Calculated properties

| Crystal | Space group | Case | Method | Result |
|---|---|---|---|---|
| TaRhNiLi | I-4m2 | - | r2SCAN+rVV10 | formation energy -0.27 eV/atom |
| MgLa2Y | I-4m2, tetragonal | - | DFT-HSE06 | mean Fermi velocity 2.855 10⁵ m/s |
| 2H-vanadium diselenide | - | - | rVV10 | volume 21.1 Å³/atom |
| Ba2CdTeO6 | R-3, rhombohedral | under biaxial strain of +1.2% in the (0001) plane | DFT-PBEsol | static dielectric constant 19.0 |